First-principles data

stishovite (silica)
functional: LAK
CBM effective mass: 0.44 m_0
observed: SiO2 (amorphous): electron mass = 0.5 m_e (film, tunnelling effective mass, thermally grown thin oxide, Fowler-Nordheim tunnelling)

YScAl<sub>2</sub>O<sub>6</sub> (R3)
functional: MACE-MPA-0+D3(BJ) (machine-learned potential)
Debye temperature Θ<sub>D</sub> from the average sound velocity: 671.7 K

PtAuSn3Ge5 (P1)
functional: SCAN
theoretical bandgap energy: 0.0 eV

Ga<sub>4</sub>Se<sub>3</sub>S (P3m1), As incorporated on the Se sublattice (site 2 of 3), on 1 of 12 sublattice sites
functional: PET-OMat-S (machine-learned potential)
remark: doubtful: it includes the strain energy of another functional's geometry
energy of substitution: 1.5 eV